Computed values

Calculations on Sn interstitial in a-InGaZnO4 (Fermi level at the middle of the band gap) with r2SCAN (remark: not checked against measurements; a learned potential made the glass) yield a most stable charge state of 4 e.